First-principles data

YBiSc₂(BO₃)₄ (P-1) was studied in r2SCAN meta-GGA, where its V/N equals 11 Å³ per atom.

ZrNbGaGe₃ (C2) was studied in r2SCAN meta-GGA, where its V/N equals 17 Å³ per atom.

Pt2AgAu3 (Amm2) was studied in r2SCAN meta-GGA, where its V/N equals 17 Å³ per atom.

Sr2Ca2Cu(PO4)3 (I-4) was studied in r2SCAN meta-GGA, where its V/N equals 14 Å³ per atom.

Within HSE06 hybrid DFT, CaMgZn₂(NH₂)₃F₅ (P1) is found to have a V/N of 15 Å³ per atom.

Within r2SCAN meta-GGA, LaThSiO4N (P21/c) is found to have a V/N of 15 Å³ per atom.

Ta3O6N (Cm) was studied in HSE06 hybrid DFT, where its V/N equals 14 Å³ per atom.

NaHfAu2 (P4/nmm) was studied in r2SCAN meta-GGA, where its V/N equals 21 Å³ per atom.